When rock-salt magnesium selenide in #225 (+2.4% axial strain along [001] at fixed cross-section) is calculated with DFT-PBEsol, the energy relative to the unstrained cell is 3.495 meV/atom and the uniaxial stress, positive in tension is 2.705 GPa. When cesium silver chloride (Cs₅AgCl₄) in #139 (-0.8% uniaxial strain parallel to [001]) is calculated with r2SCAN+SOC, the energy relative to the unstrained cell is 0.258 meV/atom and the uniaxial stress, positive in tension is -0.235 GPa. When GeSi in #164 ((0001)-plane biaxial strain: -1.5%) is calculated with DFT-PBEsol, the energy relative to the unstrained cell is 6.243 meV/atom and the mean in-plane stress, positive in tension is -3.213 GPa. When Al₃GaP₂Sb₂ in #160 (under +2.4% shear between [11-20] and [1-100]) is calculated with DFT (LDA), the energy relative to the unstrained cell is 1.327 meV/atom and the shear stress is 0.811 GPa. When wurtzite aluminium nitride in #186 (+1% axial strain along [0001] at fixed cross-section) is calculated with SCAN+rVV10, the energy relative to the unstrained cell is 1.132 meV/atom and the uniaxial stress, positive in tension is 3.921 GPa. We ran MS-PBEl on orthorhombic magnesium silicon nitride in #33 ((100)-plane biaxial strain: +0.75%) and found that its energy relative to the unstrained cell is 1.151 meV/atom and its mean in-plane stress, positive in tension is 2.638 GPa. We ran DFT-PBEsol on intermetallic Mg₂AgZn₂Hg in #12 ((001)-plane biaxial strain: +0.75%) (remark: doubtful) and found that its energy relative to the unstrained cell is 0.968 meV/atom. We ran GFN1-xTB (tight binding) on Sn4SiGe3 in Cm (+0.5% uniaxial strain along [001]) and found that its energy relative to the unstrained cell is 0.123 meV/atom and its uniaxial stress, positive in tension is 0.293 GPa. When CGeSi₁₀ in #156 ((0001)-plane biaxial strain: -1%) is calculated with DFT-r2SCAN, the energy relative to the unstrained cell is 2.699 meV/atom and the mean in-plane stress, positive in tension is -2.339 GPa. We ran DFT-r2SCAN on C₄GePb₂Si₂Sn in #1 (+1% uniaxial strain parallel to [001]) and found that its energy relative to the unstrained cell is 1.088 meV/atom and its uniaxial stress, positive in tension is 2.147 GPa. We ran DFT-r2SCAN on AsIn₄PSb₂ in #25 (+1% (001) biaxial strain, out-of-plane dimension fixed) and found that its energy relative to the unstrained cell is 2.054 meV/atom and its mean in-plane stress, positive in tension is 1.042 GPa. We ran DFT-PBEsol on Ge₉Si in #119 (-1.6% uniaxial strain parallel to [110]) and found that its energy relative to the unstrained cell is 1.718 meV/atom and its uniaxial stress, positive in tension is -1.510 GPa. When GeLi₂Se₃ in #44 ((001)-plane biaxial strain: +1%) is calculated with rSCAN, the energy relative to the unstrained cell is 0.649 meV/atom and the mean in-plane stress, positive in tension is 0.471 GPa. When Zn2Mg2SeTe3 in R3m (-2% uniaxial strain along [11-20]) is calculated with DFT-PBEsol, the energy relative to the unstrained cell is 1.916 meV/atom and the uniaxial stress, positive in tension is -1.075 GPa. When barium calcium magnesium telluride (BaCaMgTe₃) in #63 ((100)-plane biaxial strain: -1.5%) is calculated with vdW-DF3-opt2, the energy relative to the unstrained cell is 2.435 meV/atom and the mean in-plane stress, positive in tension is -0.760 GPa. We ran DFT-r2SCAN on chalcopyrite cadmium germanium diphosphide in #122 ((001)-plane biaxial strain: +1%) and found that its energy relative to the unstrained cell is 1.347 meV/atom and its mean in-plane stress, positive in tension is 0.949 GPa. We ran PET-OMAD-S+D3(BJ) (machine-learned potential) on S₅SeZr₃ in #146 ((0001)-plane biaxial strain: -1%) and found that its energy relative to the unstrained cell is 1.974 meV/atom and its mean in-plane stress, positive in tension is -1.555 GPa. When cesium zinc fluoride (Cs₂ZnF₅) in #123 ((001)-plane biaxial strain: -2%) is calculated with r2SCAN+SOC, the energy relative to the unstrained cell is 1.518 meV/atom and the mean in-plane stress, positive in tension is -0.619 GPa. We ran PET-OMat-S (machine-learned potential) on NbZn2Ga in P4/mmm (-2.25% uniaxial strain along [100]) and found that its energy relative to the unstrained cell is 4.308 meV/atom and its uniaxial stress, positive in tension is -3.820 GPa. When barium bromide (Ba₂Br₅) in #72 ((001)-plane biaxial strain: -1.5%) is calculated with DFT-r2SCAN, the energy relative to the unstrained cell is 2.737 meV/atom and the mean in-plane stress, positive in tension is -0.911 GPa. When PbO (plumbous oxide) in #44 ((001)-plane biaxial strain: +1.6%) is calculated with DFT-r2SCAN, the energy relative to the unstrained cell is 2.332 meV/atom and the mean in-plane stress, positive in tension is 1.215 GPa. We ran DFT-PBEsol on Sc4In3N7 in R3m (-4.5% uniaxial strain along [0001]) and found that its energy relative to the unstrained cell is 25.21 meV/atom and its uniaxial stress, positive in tension is -14.94 GPa. We ran DFT (LDA) on F₈SiSr₂ in #12 (+3% uniaxial strain parallel to [001]) and found that its energy relative to the unstrained cell is 4.482 meV/atom and its uniaxial stress, positive in tension is 3.480 GPa. When β-cristobalite silicon(IV) oxide in #122 (+1.6% (001) biaxial strain, out-of-plane dimension fixed) is calculated with MS2, the energy relative to the unstrained cell is 1.019 meV/atom and the mean in-plane stress, positive in tension is 0.788 GPa. When anatase titanium(IV) oxide (+2% (100) biaxial strain, out-of-plane dimension fixed) is calculated with GFN1-xTB (tight binding), the energy relative to the unstrained cell is 6.155 meV/atom and the mean in-plane stress, positive in tension is 4.568 GPa. We ran rVV10 on AlGa₂InSe₃Te in #8 ((100)-plane biaxial strain: +1.6%) and found that its energy relative to the unstrained cell is 3.489 meV/atom and its mean in-plane stress, positive in tension is 1.190 GPa. We ran BLYP on spinel magnesium orthogermanate (+3% uniaxial strain parallel to [001]) and found that its energy relative to the unstrained cell is 5.455 meV/atom and its uniaxial stress, positive in tension is 5.419 GPa. We ran DFT-r2SCAN on Ca₂LiPSe in #123 ((001)-plane biaxial strain: -3%) and found that its energy relative to the unstrained cell is 20.97 meV/atom and its mean in-plane stress, positive in tension is -4.569 GPa. When ZnWO₄ (zinc tungsten oxide) in #13 (-1.2% uniaxial strain parallel to [001]) is calculated with DFT (LDA), the energy relative to the unstrained cell is 1.072 meV/atom and the uniaxial stress, positive in tension is -2.645 GPa. We ran rVV10 on strontium bismuth oxide (SrBi₂O₄) in #166 (+3% uniaxial strain parallel to [11-20]) and found that its energy relative to the unstrained cell is 2.147 meV/atom and its uniaxial stress, positive in tension is 1.236 GPa. When Ba₂OP₂Sr₂ in #139 (+2% (001) biaxial strain, out-of-plane dimension fixed) is calculated with SevenNet-0+D3(BJ) (machine-learned potential), the energy relative to the unstrained cell is 7.855 meV/atom and the mean in-plane stress, positive in tension is 2.213 GPa. When intermetallic TaIr₂Cu in #139 ((001)-plane biaxial strain: +1.6%) is calculated with PET-MAD-S 1.6 (machine-learned potential), the energy relative to the unstrained cell is 5.160 meV/atom and the mean in-plane stress, positive in tension is 3.747 GPa.